DFT results

| Formula | Space group | Case | Theory | Result |
|---|---|---|---|---|
| rhombohedral NbZrHfSe6 | No. 146 | - | PBEsol+DMFT | largest screened d-shell local moment in the paramagnetic phase 0.326 Bohr magnetons; largest instantaneous d-shell moment m_inst 1.704 Bohr magnetons; mass enhancement m*/m 1.144 |
| MoCrPt6 | P4/mmm | +2% biaxial strain in the (100) plane | PBEsol+DMFT | largest screened d-shell local moment in the paramagnetic phase 3.995 Bohr magnetons; largest instantaneous d-shell moment m_inst 4.136 Bohr magnetons |
| TiCo5 | Cm | +1.5% biaxial strain in the (010) plane | PBEsol+DMFT | largest screened d-shell local moment in the paramagnetic phase 0.530 Bohr magnetons; largest instantaneous d-shell moment m_inst 1.627 Bohr magnetons; mass enhancement m*/m 1.796 |
| trigonal MoV2CrN4 | No. 164 | +2% (0001) biaxial strain, out-of-plane dimension fixed | PBEsol+DMFT | largest screened d-shell local moment in the paramagnetic phase 0.885 Bohr magnetons; largest instantaneous d-shell moment m_inst 2.071 Bohr magnetons; mass enhancement m*/m 1.672 |
| orthorhombic NiIrZr2 | No. 38 | - | PBEsol+DMFT | largest screened d-shell local moment in the paramagnetic phase 0.028 Bohr magnetons; largest instantaneous d-shell moment m_inst 1.031 Bohr magnetons; mass enhancement m*/m 1.044 |
| Mn2Fe2Ni3 | R3m | at 5 GPa | PBEsol+DMFT | largest screened d-shell local moment in the paramagnetic phase 1.403 Bohr magnetons; largest instantaneous d-shell moment m_inst 2.419 Bohr magnetons; mass enhancement m*/m 2.179 |
| trigonal Hf2NbCr3N6 | No. 156 | - | PBEsol+DMFT | largest screened d-shell local moment in the paramagnetic phase 2.471 Bohr magnetons; largest instantaneous d-shell moment m_inst 2.797 Bohr magnetons |
| hexagonal NbTaC2 | No. 187 | - | PBEsol+DMFT | largest screened d-shell local moment in the paramagnetic phase 0.051 Bohr magnetons; largest instantaneous d-shell moment m_inst 1.655 Bohr magnetons; mass enhancement m*/m 1.028 |
| trigonal Ru2TaP2 | No. 164 | - | PBEsol+DMFT | largest screened d-shell local moment in the paramagnetic phase 0.089 Bohr magnetons; largest instantaneous d-shell moment m_inst 1.442 Bohr magnetons; mass enhancement m*/m 1.077 |
| tetragonal CoTi2 | No. 139 | - | PBEsol+DMFT | largest screened d-shell local moment in the paramagnetic phase 0.282 Bohr magnetons; largest instantaneous d-shell moment m_inst 1.649 Bohr magnetons; mass enhancement m*/m 1.381 |
| rhombohedral Co2S3 | No. 167 | lattice parameters set to Mn2S3 values | PBEsol+DMFT | largest screened d-shell local moment in the paramagnetic phase 0.063 Bohr magnetons; largest instantaneous d-shell moment m_inst 1.350 Bohr magnetons; mass enhancement m*/m 1.248 |
| orthorhombic Pd3Fe2Mn2 | No. 44 | [100], [010] shear strain component = +4.5% | PBEsol+DMFT | largest screened d-shell local moment in the paramagnetic phase 2.828 Bohr magnetons; largest instantaneous d-shell moment m_inst 3.221 Bohr magnetons |
| monoclinic RuNi2 | No. 10 | - | PBEsol+DMFT | largest screened d-shell local moment in the paramagnetic phase 0.266 Bohr magnetons; largest instantaneous d-shell moment m_inst 1.573 Bohr magnetons; mass enhancement m*/m 1.624 |
| LN-type TiZnO3 | - | [0001], [1-100] shear strain component = +0.75% | PBEsol+DMFT | largest screened d-shell local moment in the paramagnetic phase 0.027 Bohr magnetons; largest instantaneous d-shell moment m_inst 1.169 Bohr magnetons |
| tetragonal Ga2Pd5Mg | No. 139 | - | PBEsol+DMFT | largest screened d-shell local moment in the paramagnetic phase 0.013 Bohr magnetons; largest instantaneous d-shell moment m_inst 0.649 Bohr magnetons; mass enhancement m*/m 1.012 |
| Mn3AuN | P-4m2 | +1.5% biaxial strain in the (110) plane | PBEsol+DMFT | largest screened d-shell local moment in the paramagnetic phase 3.635 Bohr magnetons; largest instantaneous d-shell moment m_inst 3.784 Bohr magnetons |
| rhombohedral Ni2TiHfSi2 | No. 160 | - | PBEsol+DMFT | largest screened d-shell local moment in the paramagnetic phase 0.026 Bohr magnetons; largest instantaneous d-shell moment m_inst 1.602 Bohr magnetons |
| rhombohedral AgNiCo3Nb | No. 160 | 4 GPa | PBEsol+DMFT | largest screened d-shell local moment in the paramagnetic phase 0.505 Bohr magnetons; largest instantaneous d-shell moment m_inst 1.767 Bohr magnetons; mass enhancement m*/m 1.829 |
| tetragonal SnAlFe6C2 | No. 123 | P4/mmm atomic arrangement with 33% mixed pairs | PBEsol+DMFT | largest screened d-shell local moment in the paramagnetic phase 0.929 Bohr magnetons; largest instantaneous d-shell moment m_inst 1.937 Bohr magnetons; mass enhancement m*/m 2.340 |
| triclinic RuOsZr8 | No. 2 | - | PBEsol+DMFT | largest screened d-shell local moment in the paramagnetic phase 0.075 Bohr magnetons; largest instantaneous d-shell moment m_inst 1.485 Bohr magnetons; mass enhancement m*/m 1.011 |
| tetragonal Zn2CoY3 | No. 123 | 2 GPa | PBEsol+DMFT | largest screened d-shell local moment in the paramagnetic phase 0.472 Bohr magnetons; largest instantaneous d-shell moment m_inst 1.497 Bohr magnetons; mass enhancement m*/m 1.421 |
| C15 HfNi2 | Fd-3m | - | PBEsol+DMFT | largest screened d-shell local moment in the paramagnetic phase 0.043 Bohr magnetons; largest instantaneous d-shell moment m_inst 1.049 Bohr magnetons; mass enhancement m*/m 1.198 |
| rhombohedral VAg3Sc3S8 | No. 166 | - | PBEsol+DMFT | largest screened d-shell local moment in the paramagnetic phase 1.294 Bohr magnetons; largest instantaneous d-shell moment m_inst 2.008 Bohr magnetons; mass enhancement m*/m 2.090 |
| monoclinic CoSe2 | No. 12 | - | PBEsol+DMFT | largest screened d-shell local moment in the paramagnetic phase 0.226 Bohr magnetons; largest instantaneous d-shell moment m_inst 1.396 Bohr magnetons; mass enhancement m*/m 1.352 |
| monoclinic Hg2Mn2MgTe5 | No. 8 | lattice parameters set to MgCd2Hg2Te5 values | PBEsol+DMFT | largest screened d-shell local moment in the paramagnetic phase 4.832 Bohr magnetons; largest instantaneous d-shell moment m_inst 4.849 Bohr magnetons |
| orthorhombic FePdSrSb2 | No. 22 | - | PBEsol+DMFT | largest screened d-shell local moment in the paramagnetic phase 2.242 Bohr magnetons; largest instantaneous d-shell moment m_inst 2.508 Bohr magnetons |
| monoclinic Ti6Si2BC | No. 12 | (001) in-plane biaxial strain of -1% | PBEsol+DMFT | largest screened d-shell local moment in the paramagnetic phase 0.114 Bohr magnetons; largest instantaneous d-shell moment m_inst 1.603 Bohr magnetons; mass enhancement m*/m 1.142 |
| tetragonal RuCo8 | No. 139 | - | PBEsol+DMFT | largest screened d-shell local moment in the paramagnetic phase 0.691 Bohr magnetons; largest instantaneous d-shell moment m_inst 1.619 Bohr magnetons; mass enhancement m*/m 2.122 |
| cubic Zn4NbTi | No. 216 | (001) in-plane biaxial strain of -4.5% | PBEsol+DMFT | largest screened d-shell local moment in the paramagnetic phase 0.373 Bohr magnetons; largest instantaneous d-shell moment m_inst 1.821 Bohr magnetons; mass enhancement m*/m 1.245 |
| ScRhPtSn | I-4m2 | +4.5% biaxial strain in the (110) plane | PBEsol+DMFT | largest screened d-shell local moment in the paramagnetic phase 0.079 Bohr magnetons; largest instantaneous d-shell moment m_inst 1.175 Bohr magnetons; mass enhancement m*/m 1.071 |
| hexagonal NiAgS2 | No. 194 | (0001) in-plane biaxial strain of +1.5% | PBEsol+DMFT | largest screened d-shell local moment in the paramagnetic phase 0.311 Bohr magnetons; largest instantaneous d-shell moment m_inst 1.156 Bohr magnetons; mass enhancement m*/m 1.406 |
| orthorhombic TiLaO3 | No. 74 | - | PBEsol+DMFT | largest screened d-shell local moment in the paramagnetic phase 0.365 Bohr magnetons; largest instantaneous d-shell moment m_inst 1.347 Bohr magnetons; mass enhancement m*/m 1.651 |